MS1 run on TiCu2Ge [P4/mmm] finished: density of states within about 0.4 eV of the Fermi level = 0.548 states/eV per atom
r²SCAN run on In2SnGeTe4 [P2/m] finished: lattice constant a = 7.579 Å, lattice constant b = 4.398 Å, lattice constant c = 7.586 Å
HISS+SOC run on InGaWO6 [P-42_1m], (100) slab, 4.7 Å slab finished: calculated band gap = 4.58 eV
GGA-PBEsol run on NbW2 [P-3m1] finished: density of states within about 0.4 eV of the Fermi level = 0.477 states/eV per atom
HSE run on Zn2YIn3Ge2N8 [C2] finished: calculated band gap = 1.92 eV
r²SCAN run on Ti6CoSe2 [P-62m] finished: density of states within about 0.2 eV of the Fermi level = 0.642 states/eV per atom
TASK run on α-quartz GeO2 [P3121], Pd substituting for Ge, 1 in 9 (remark: doubtful) finished: calculated widest gap near the Fermi level = 1.569 eV [observed: undoped GeO2 (hexagonal, quartz type, P3121): band gap 6.6 eV]
optB88-vdW run on Ca4S3OCl4 [C2] (remark: doubtful: it includes the strain energy of another functional's geometry) finished: energy of mixing from CaOCl and CaSCl in the C2/m structure = 4.747 meV/atom